{"formula": "RuCl2(CO)3* + Al* -> RuCl(CO)3* + AlCl* on Ru (0001)", "xc": "harmonic transition-state theory on rev-vdW-DF2", "remark": "this method missed its lab check on barriers", "log10 of the forward reaction rate per site in s⁻¹ at unit coverages and 200 °C": 9.9, "log10 of the forward reaction rate per site in s⁻¹ at unit coverages and 300 °C": 10.4, "log10 of the forward reaction rate per site in s⁻¹ at unit coverages and 400 °C": 10.7, "log10 of the reverse rate coefficient in s⁻¹ per surface site at 300 °C, for unit coverages of the reacting species": 2.3}